Simulation summary

At the B2GP-PLYP-D3(BJ)//ωB97X-D3(BJ) level, the gas-phase dissociation Mo(NMe2)3 → Mo(NMe2)2 + NMe2 (remark: not checked against measurements) shows a bond dissociation energy at 0 K of 3.25 eV.
At the rev-vdW-DF2 level, an isolated Mn adatom on single-layer MoS₂ (unreacted on the surface) (remark: the same calculation in r2SCAN+rVV10 missed its lab check) shows a binding energy against the free atom (positive if bound) of 0.98 eV.
At the r²SCAN level, an O atom (bonded to 4 In; 2.38 Å from the defect) at an O vacancy holding one H (charge +1; as H on metal; the missing O was bonded to 4 In; nearest metals In at 2.1 Å, In at 2.2 Å, In at 2.2 Å, In at 2.4 Å and Zn at 3.5 Å) in In-Zn-O in the amorphous phase (In:Zn at. ratio 1:1) (remark: not checked against measurements; a learned potential made the glass; without the cell's charged background, about 0.2 eV higher per unit of positive charge; with the core hole its sign may differ) shows an initial-state O 1s binding-energy shift (relative to its element's mean in the defect-free film) of 0.39 eV and an initial-state O 1s binding-energy shift (relative to the same atom without the defect) of 0.23 eV.
At the r²SCAN level, TaN (tantalum nitride) (Fm3̄m, cubic) (under [111] uniaxial tensile stress) (remark: in r2SCAN the structure is unstable, or nearly so, even before it's strained) shows a strain energy (at 15% tensile strain) of 83.5 meV/atom, a strain energy (at 17.5% tensile strain) of 116.1 meV/atom, a strain energy (at 20% tensile strain) of 160.1 meV/atom, a strain energy (at 22.5% tensile strain) of 216.7 meV/atom, a strain energy (at 25% tensile strain) of 286.3 meV/atom and a strain energy (at 27.5% tensile strain) of 368.5 meV/atom.
At the r2SCAN+rVV10 level, the reaction Si3H8(g) → Si3H7* + H* (dissociative adsorption) at the two atoms of one dimer (bare Si and bare Si) on otherwise H-terminated Si(001)-(2×1) (2.36 nm² supercell) (remark: so low a frequency is only rough) shows a lower bound on the transition state's imaginary frequency of 110 cm-1.
According to BEEF-vdW on rescaled rev-vdW-DF2 geometries, Br in place of one Ni atom in the top plane of the ferromagnetic Ni(111) surface (Br relaxes off the site) (remark: the same calculation in rev-vdW-DF2 missed its lab check on pure metals) has a substitution energy (Br taken from gaseous HBr minus ½ H2, Ni returned to ferromagnetic solid Ni) of -0.60 eV and a segregation energy (from the like site 4.0 Å deep, negative if this site is favored) of -3.51 eV.
According to ωB97M-V//ωB97X-D3(BJ), the gas-phase dissociation AlMe2(dmae) → AlMe(dmae) + CH3 (dmae: 2-dimethylaminoethoxo) (remark: not checked against measurements) has a bond dissociation energy at 0 K of 3.85 eV.
At the HSE06 level, N on O's site in amorphous In-Zn oxide (In:Zn = 2:1) (at an O site originally bonded to In at 2.09 Å, In at 2.22 Å, In at 2.25 Å, Zn at 2.47 Å, Fermi level at the conduction band minimum, against ½N2 and ½O2) (remark: a learned potential made the glass; not checked against measurements, and a related check on crystals missed; one site in one model; includes a lasting rearrangement of the glass) shows a formation energy (charge -1) of 3.75 eV.
According to transition-state theory on optB88-vdW//r2SCAN+rVV10, tricarbonyl(1,3-cyclohexadiene)ruthenium adsorbed on bare Ru(0001) (1.01 nm² cell, gas at 10 Pa) (remark: not checked against measurements) has a log10 of the equilibrium fractional coverage by the intact molecule, ignoring reactions (250 °C) of 0.0.
At the r2SCAN-D4/SMD//B3LYP-D4 with no outer waters level, the aqueous conversion of [Co(SO3)(H2O)5] (octahedral, quartet, ligand bound by 1 O) to [Co(SO3)(H2O)4] (octahedral, quartet, ligand bound by 2 O) (balanced by liquid water; ligand, in any protonation state: sulfite) (remark: not checked against measurements) shows a standard Gibbs energy change at 25 °C of 5.9 kJ/mol.
At the HSE06 ΔSCF on r2SCAN geometries level, N on O's site next to Nb on Sn's site in rutile SnO2 (P42/mnm) (charge 0, atom: Nb with 1 N at 1.86 Å and 5 O at 2.02 to 2.19 Å, part of the defect) (remark: such values missed their lab check, which had only other elements) shows a core-level Nb 3d binding-energy shift (relative to Nb on Sn's site at charge +1) of -1.45 eV.
According to PBE0-D3(BJ)//ωB97X-D3(BJ), gaseous GaCl2(OH) (name: dichloro(hydroxo)gallium) (remark: not checked against measurements) has a vertical ionization energy of 11.52 eV, an adiabatic ionization energy of 10.98 eV, a vertical electron affinity of 0.33 eV, an adiabatic electron affinity of 1.54 eV and an anion vertical detachment energy of 2.88 eV.
At the scalar-relativistic ωB97M-V level, a two-atom system of uncharged Kr and Hf in free space (lowest electronic state found, head-on collision, vs. center-of-mass energy) (remark: not checked against measurements) shows a distance of closest approach (at 300 eV) of 0.926 Å, a distance of closest approach (at 1000 eV) of 0.681 Å and a distance of closest approach (at 3000 eV) of 0.503 Å.
According to a collision-limit estimate on CCSD(T)//PBE0-D3(BJ), the gas-phase reaction SiMe3(OSiH3) → SiMe3 + OSiH3 (remark: not checked against measurements) has a log10 of an upper bound on the high-pressure rate constant in s⁻¹ (200 °C) of -44.8, a log10 of an upper bound on the high-pressure rate constant in s⁻¹ (300 °C) of -33.7 and a log10 of an upper bound on the high-pressure rate constant in s⁻¹ (400 °C) of -25.9.
According to RPBE on r2SCAN geometries, Os substituting for Ir at an intrinsic stacking fault (ISF) on (111) in Ir (iridium) (Fm3̄m, cubic) (remark: not checked against measurements) has a segregation energy (on the site nearest the fault plane, negative if bound) of -0.072 eV.
At the RPBE ΔSCF on r2SCAN+rVV10 geometries level, a C atom (bonded to 3 H and S; one of 2 alike) of gaseous dimethyl disulfide (Me2S2) (isolated molecule) shows a core-level C 1s binding energy (from the vacuum level, calibrated to one measured line) of 291.00 eV and a core-level C 1s binding-energy shift (relative to C bonded to 4 H in gaseous CH4) of 0.16 eV.
According to ωB97M-V//ωB97X-D3(BJ), the gas-phase dissociation GeMe3(SiCl3)⁺ → GeMe2(SiCl3) + CH3⁺ (remark: not checked against measurements) has a dissociation energy at 0 K of 4.28 eV.
At the PBE0-D3(BJ) level, the gas-phase reaction AuMe3(CO) → AuMe3 + CO shows a Au-C distance to the leaving ligand in the reactant of 1.972 Å, a total Wiberg-Mayer bond order to the leaving ligand of 0.52, a relaxed force constant of the bond that breaks of 202 N/m, a Bader charge on the leaving ligand in the reactant of 0.05 e and an electronic dissociation energy to unrelaxed fragments of 131 kJ/mol.
According to ωB97M-V//ωB97X-D3(BJ), gaseous CBr2 (name: dibromomethylene) has a change in the cation's energy on relaxing from the neutral's geometry of -0.80 eV and a change in the anion's energy on relaxing from the neutral's geometry of -0.33 eV.
At the LAK on r2SCAN geometries level, a Zn atom (with a share of the trapped electrons; neighbours O at 1.92, 2.00 and 2.18 Å; nearest metal Ga at 2.34 Å; 4.05 Å from the defect) at interstitial H (charge -1; as a hydroxyl; nearest metals Ga at 2.4 Å, In at 2.7 Å, In at 2.7 Å, In at 2.8 Å and In at 2.8 Å) in non-crystalline In–Ga–Zn oxide with [In]:[Ga]:[Zn] = 2:1:1 (remark: such values missed their lab check; a learned potential made the glass; metals trap two of the electrons, and in HSE06 such forms are almost never as stable as charge +1; the sign means little, as η is near 1) shows a quadrupole coupling C_Q of ⁶⁷Zn of -26.1 MHz and a field-gradient asymmetry η of 0.96.
At the LAK on r2SCAN geometries level, a Zn atom (bonded to 4 O; 3.37 Å from the defect) at interstitial H (charge +1; as a hydroxyl; nearest metals Zn at 2.5 Å, Zn at 2.5 Å, In at 2.8 Å, Zn at 3.4 Å and In at 3.5 Å) in amorphous InGaZnO₄ with a low mass density of 5.53 g cm⁻³ (remark: such values missed their lab check; a learned potential made the glass) shows a quadrupole coupling C_Q of ⁶⁷Zn of 46.4 MHz.
According to r2SCAN+rVV10, SiH₂Cl₂ on clean Al(111) (molecular adsorption, coverage 0.91 nm⁻²) (remark: partly dissociated, with a bond stretched by over 18%; at best metastable, as a reacted form is lower in r2SCAN+rVV10) has a shortest bond from adsorbate Si to surface Al of 2.52 Å, a shortest bond from adsorbate Cl to surface Al of 2.34 Å, a largest change in Si-Cl bond length on adsorption of 0.414 Å and a largest change in Si-H bond length on adsorption of 0.013 Å.
At the harmonic transition-state theory on r2SCAN+rVV10//rev-vdW-DF2 level, the step in which adsorbed ScCl₂ and adsorbed H react to give adsorbed ScCl and adsorbed HCl on Al/Sc-terminated Al₃Sc(111) (remark: the same calculation in rev-vdW-DF2 missed its lab check on barriers; only an estimate, as no saddle converged) shows a log10 of the forward rate constant in s⁻¹ (200 °C, per site at unit coverages) of -17.8, a log10 of the forward rate constant in s⁻¹ (300 °C, per site at unit coverages) of -12.1, a log10 of the forward rate constant in s⁻¹ (400 °C, per site at unit coverages) of -8.0 and a log10 of the backward rate constant in s⁻¹ (300 °C, per site at unit coverages) of 10.9.
According to RPA+rSE@PBEsol//r2SCAN+rVV10, H₂O on dehydrated amorphous SiO₂ with strained, exposed Si and 1.4 free OH/nm² (molecular adsorption, coverage 0.69 nm⁻²) (remark: the same calculation in CCSD(T)-corrected RPA+rSE missed its lab check; one small patch, and a learned potential made the glass; the surface is metastable, as it has a lower form; at best metastable, as a reacted form is lower in r2SCAN+rVV10) has an adsorption energy (negative if bound) of -1.07 eV.
According to RPBE//rev-vdW-DF2, CHCHCHCHC(ads) on TiN(100) with N/Ti termination (remark: the same calculation in rev-vdW-DF2 missed its lab check) has a formation energy (against CH4(g) and H2(g)) of 9.15 eV.
According to scalar-relativistic CCSD(T), a two-atom system of uncharged Y and Xe in free space (lowest electronic state found, head-on collision, vs. center-of-mass energy) (remark: not checked against measurements; less sure, as one determinant describes the pair poorly) has a distance of closest approach (at 10 eV) of 1.991 Å.
At the scalar-relativistic LDA level, a two-atom system of uncharged F and Ta in free space (lowest state found, E(AB) − E(A) − E(B)) (remark: not checked against measurements; lacks spin-orbit coupling, which matters here) shows an interaction energy (1.4 Å apart) of -1.933 eV and an interaction energy (1.5 Å apart) of -5.101 eV.
According to r²SCAN, an H atom (neighbours In at 1.91 Å (which has 5 O), In at 2.23 Å (5 O), In at 2.27 Å (5 O); nearest O at 2.57 and 2.59 Å) at an O vacancy holding one H (charge -1; as H on metal; the missing O was bonded to 3 In and 1 Zn; nearest metals In at 2.2 Å, In at 2.2 Å, Zn at 2.3 Å, In at 2.3 Å and Ga at 3.2 Å) in non-crystalline In–Ga–Zn oxide with [In]:[Ga]:[Zn] = 4:2:3 (remark: such values missed their lab check, which had only other elements; a learned potential made the glass; it may ionize in a larger cell; metals trap two of the electrons, and in HSE06 such forms are almost never as stable as charge +1) has a quadrupole coupling C_Q of ²H of 0.026 MHz and a field-gradient asymmetry η of 0.28.
At the HSE06 level, a defect pair of F on the N site and F on the N site in hexagonal gallium nitride (ground-state structure at each charge state q) (remark: the pair may not be bound; its two charges lie on unlike sites or axes; not checked against measurements) shows a transition level above the valence band top at a hydrostatic volume change of -1.5% (+4/+2) of 1.286 eV, a transition level above the valence band top at a hydrostatic volume change of +1.5% (+4/+2) of 1.374 eV, a transition level above the valence band top at -2% biaxial strain in the (001) plane (+4/+2) of 1.152 eV, a transition level above the valence band top at +2% biaxial strain in the (001) plane (+4/+2) of 1.344 eV, a transition level above the valence band top at -1% strain under uniaxial stress along [100] in the most favourable orientation (+4/+2) of 1.248 eV and a transition level above the valence band top at +1% strain under uniaxial stress along [100] in the most favourable orientation (+4/+2) of 1.286 eV.
According to r2SCAN-D4/SMD//B3LYP-D4, the aqueous cleavage of the Si-C bond of Si(OH)3-CH3 (a cluster model of a low-k organosilicate) by HF2⁻ (3 further explicit waters, etchant at 1 mol/L, associative path) (remark: this method missed its lab check) has a Gibbs energy of the reactant complex relative to the separated reactants (25 °C) of 3.2 kJ/mol, a Gibbs energy of the first transition state relative to the separated reactants (Si-F forms, 25 °C) of 66.2 kJ/mol, a Gibbs energy of the intermediate relative to the separated reactants (adduct, 25 °C) of 34.9 kJ/mol, a Gibbs energy of the second transition state relative to the separated reactants (Si-C breaks and H transfer, 25 °C) of 139.2 kJ/mol and a Gibbs energy of the product complex relative to the separated reactants (25 °C) of -104.7 kJ/mol.
At the r2SCAN+rVV10//rev-vdW-DF2 level, the surface reaction SiHOH_ads → OH_ads + SiH_ads on Mo₃Si(110), Si termination (remark: not checked against measurements) shows a reaction energy (each species adsorbed separately) of 0.31 eV.
According to r2SCAN+rVV10, vacancy-compensated Gd-doped Hf₀.₅Zr₀.₅O₂ (monoclinic, P21/c) with 12.5% Gd on cation sites and 3.12% vacancies on O sites (εxx = εyy = 0% referred to the polar phase's (001) plane, this phase's own lowest-energy orientation, one SQS realization, Hf₁₄Zr₁₄Gd₄O₆₂) has a density of 7.948 g/cm³ and an effective polar phonon frequency of 337 cm-1.